Calculated properties

ordered Mg₀.₅Zn₀.₅Se₀.₂₅Te₀.₇₅ [No. 115] / MACE-MPA-0 (machine-learned potential) / Voigt–Reuss–Hill shear modulus: 16.67 GPa / Young's modulus (Voigt–Reuss–Hill average): 44.18 GPa / single-crystal elastic constant C11: 69.11 GPa / single-crystal elastic constant C12: 20.34 GPa / single-crystal elastic constant C13: 35.67 GPa / single-crystal elastic constant C33: 58.51 GPa
Cr₂Ti₂N₃ [No. 139] / PET-OMat-S (machine-learned potential) / Voigt–Reuss–Hill shear modulus: 123.9 GPa / Young's modulus (Voigt–Reuss–Hill average): 291.1 GPa / single-crystal elastic constant C11: 457.7 GPa / single-crystal elastic constant C12: 70.80 GPa / single-crystal elastic constant C13: 37.03 GPa / single-crystal elastic constant C33: 224.2 GPa
AlLuCl₆ [No. 5] / PET-OMAD-S+D3(BJ) (machine-learned potential) / Voigt–Reuss–Hill shear modulus: 8.31 GPa / Young's modulus (Voigt–Reuss–Hill average): 20.99 GPa / ν (Hill average): 0.263
Al₂Zn₃O₆ [No. 160] / PBEsol / Voigt–Reuss–Hill shear modulus: 55.28 GPa / Young's modulus (Voigt–Reuss–Hill average): 150.2 GPa / single-crystal elastic constant C11: 248.9 GPa / single-crystal elastic constant C12: 154.6 GPa / single-crystal elastic constant C13: 115.0 GPa
BiZnV [No. 139] / PET-MAD-S 1.6 (machine-learned potential) / Voigt–Reuss–Hill shear modulus: 46.19 GPa / Young's modulus (Voigt–Reuss–Hill average): 117.6 GPa / single-crystal elastic constant C11: 157.1 GPa / single-crystal elastic constant C12: 81.23 GPa / single-crystal elastic constant C13: 46.87 GPa / single-crystal elastic constant C33: 126.4 GPa
Al₅Co₄Mo [No. 123] / HSE06 / Voigt–Reuss–Hill shear modulus: 126.0 GPa / Young's modulus (Voigt–Reuss–Hill average): 312.6 GPa / single-crystal elastic constant C11: 352.9 GPa / single-crystal elastic constant C12: 126.0 GPa / single-crystal elastic constant C13: 128.4 GPa / single-crystal elastic constant C33: 336.6 GPa
GaFeMnW [No. 215] / MACE-MPA-0 (machine-learned potential) / Voigt–Reuss–Hill shear modulus: 78.12 GPa / Young's modulus (Voigt–Reuss–Hill average): 203.4 GPa / maximum zone-centre phonon frequency ω_max of the modelled cell: 247.5 1/cm / ΔE relative to the F4̄3m configuration: 4.953 meV/atom / ν (Hill average): 0.302 / longitudinal wave velocity of the polycrystalline aggregate: 4.872 km s⁻¹
ordered Mg₀.₅Hg₀.₅S₀.₂₅Se₀.₇₅ [No. 156], in the Mg₂Cd₂SSe₃ lattice / r2SCAN / Voigt–Reuss–Hill shear modulus: 14.95 GPa / Young's modulus (Voigt–Reuss–Hill average): 41.14 GPa / single-crystal elastic constant C11: 76.68 GPa / single-crystal elastic constant C12: 48.13 GPa / single-crystal elastic constant C13: 40.24 GPa
LaTi2FeO6 [R3] / PET-OMat-S (machine-learned potential) / Voigt–Reuss–Hill shear modulus: 63.53 GPa / Young's modulus (Voigt–Reuss–Hill average): 168.6 GPa / single-crystal elastic constant C11: 270.5 GPa / single-crystal elastic constant C12: 129.8 GPa / single-crystal elastic constant C13: 113.9 GPa / single-crystal elastic constant C33: 218.8 GPa
Mn3Pd4 [C2/m] / PET-OMat-S (machine-learned potential) (remark: not the ground state) / Voigt–Reuss–Hill shear modulus: 38.63 GPa / Young's modulus (Voigt–Reuss–Hill average): 104.3 GPa / ν (Hill average): 0.350 / longitudinal wave velocity of the polycrystalline aggregate: 4.273 km s⁻¹ / aggregate shear-wave velocity VS: 2.050 km s⁻¹ / ΘD (elastic): 276.8 K
wurtzite cadmium monoxide, optimized starting from the Cmc2_1 phase / r2SCAN / Voigt–Reuss–Hill shear modulus: 15.50 GPa / Young's modulus (Voigt–Reuss–Hill average): 44.23 GPa / single-crystal elastic constant C11: 141.4 GPa / single-crystal elastic constant C12: 109.6 GPa / single-crystal elastic constant C13: 93.60 GPa
carbon diselenide (CSe₂) [No. 136], external pressure of 1.5 GPa / r2SCAN+D3(BJ) / Voigt–Reuss–Hill shear modulus: 3.73 GPa / Young's modulus (Voigt–Reuss–Hill average): 10.30 GPa / single-crystal elastic constant C11: 15.44 GPa / single-crystal elastic constant C12: 14.40 GPa / single-crystal elastic constant C13: 12.49 GPa
Au₅Ag₂ [No. 166] / PET-OMat-S (machine-learned potential) / Voigt–Reuss–Hill shear modulus: 12.29 GPa / Young's modulus (Voigt–Reuss–Hill average): 35.65 GPa / ν (Hill average): 0.450 / longitudinal wave velocity of the polycrystalline aggregate: 2.918 km s⁻¹ / aggregate shear-wave velocity VS: 0.878 km s⁻¹ / ΘD (elastic): 114.0 K
PdCo₂Ta [No. 59] / PET-OMat-S (machine-learned potential) / Voigt–Reuss–Hill shear modulus: 82.28 GPa / Young's modulus (Voigt–Reuss–Hill average): 217.9 GPa / ν (Hill average): 0.324 / longitudinal wave velocity of the polycrystalline aggregate: 5.007 km s⁻¹ / aggregate shear-wave velocity VS: 2.555 km s⁻¹ / ΘD (elastic): 359.3 K
Lu2GeSe [R-3m], on the lattice of Lu2SiSe / PET-OMat-S (machine-learned potential) / Voigt–Reuss–Hill shear modulus: 43.36 GPa / Young's modulus (Voigt–Reuss–Hill average): 108.0 GPa / single-crystal elastic constant C11: 117.5 GPa / single-crystal elastic constant C12: 42.94 GPa / single-crystal elastic constant C13: 47.31 GPa / single-crystal elastic constant C33: 128.7 GPa
CsErS2 [P63/mmc] / PET-OMat-S (machine-learned potential) (remark: not the ground state) / Voigt–Reuss–Hill shear modulus: 24.91 GPa / Young's modulus (Voigt–Reuss–Hill average): 62.36 GPa / single-crystal elastic constant C11: 77.29 GPa / single-crystal elastic constant C12: 24.71 GPa / single-crystal elastic constant C13: 22.20 GPa / single-crystal elastic constant C33: 83.88 GPa
Ti3FeTe6 [R-3] / PET-OMat-S (machine-learned potential) / Voigt–Reuss–Hill shear modulus: 33.28 GPa / Young's modulus (Voigt–Reuss–Hill average): 80.52 GPa / single-crystal elastic constant C11: 82.98 GPa / single-crystal elastic constant C12: 23.03 GPa / single-crystal elastic constant C13: 29.69 GPa / single-crystal elastic constant C33: 85.86 GPa
plutonium hexaboride (PuB₆) [No. 123] / SevenNet-l3i5 (machine-learned potential) / Voigt–Reuss–Hill shear modulus: 53.05 GPa / Young's modulus (Voigt–Reuss–Hill average): 146.3 GPa / ν (Hill average): 0.379 / longitudinal wave velocity of the polycrystalline aggregate: 6.070 km s⁻¹ / aggregate shear-wave velocity VS: 2.679 km s⁻¹ / ΘD (elastic): 419.1 K
Cs5KP2 [P-6m2] / SevenNet-0 (machine-learned potential) / Voigt–Reuss–Hill shear modulus: 3.52 GPa / Young's modulus (Voigt–Reuss–Hill average): 9.69 GPa / single-crystal elastic constant C11: 16.31 GPa / single-crystal elastic constant C12: 13.10 GPa / single-crystal elastic constant C13: 9.21 GPa / single-crystal elastic constant C33: 20.78 GPa
IrTa₂ [No. 139] / PET-OMat-S (machine-learned potential) / Voigt–Reuss–Hill shear modulus: 34.37 GPa / Young's modulus (Voigt–Reuss–Hill average): 97.96 GPa / single-crystal elastic constant C11: 308.9 GPa / single-crystal elastic constant C12: 136.9 GPa / single-crystal elastic constant C13: 192.4 GPa / single-crystal elastic constant C33: 313.8 GPa
Co4Pd3Ni2 [C2/m] / PET-OMat-S (machine-learned potential) / Voigt–Reuss–Hill shear modulus: 71.74 GPa / Young's modulus (Voigt–Reuss–Hill average): 187.6 GPa / ν (Hill average): 0.308 / longitudinal wave velocity of the polycrystalline aggregate: 5.095 km s⁻¹ / aggregate shear-wave velocity VS: 2.685 km s⁻¹ / ΘD (elastic): 385.4 K
Lu₂NO [No. 74] / SevenNet-l3i5 (machine-learned potential) / Voigt–Reuss–Hill shear modulus: 95.10 GPa / Young's modulus (Voigt–Reuss–Hill average): 241.8 GPa / maximum zone-centre phonon frequency ω_max of the modelled cell: 456.1 1/cm / ΔE relative to the R3̄m configuration: 15.79 meV/atom / ν (Hill average): 0.271 / longitudinal wave velocity of the polycrystalline aggregate: 4.986 km s⁻¹
AgGdS₂ [No. 166] / PBEsol / Voigt–Reuss–Hill shear modulus: 19.33 GPa / Young's modulus (Voigt–Reuss–Hill average): 53.51 GPa / single-crystal elastic constant C11: 137.7 GPa / single-crystal elastic constant C12: 65.99 GPa / single-crystal elastic constant C13: 56.85 GPa / single-crystal elastic constant C33: 83.44 GPa
RhSr₂RaO₅ [No. 71] / PET-MAD-S 1.6 (machine-learned potential) / Voigt–Reuss–Hill shear modulus: 55.70 GPa / Young's modulus (Voigt–Reuss–Hill average): 139.0 GPa / ν (Hill average): 0.248 / longitudinal wave velocity of the polycrystalline aggregate: 4.869 km s⁻¹ / aggregate shear-wave velocity VS: 2.819 km s⁻¹ / ΘD (elastic): 374.6 K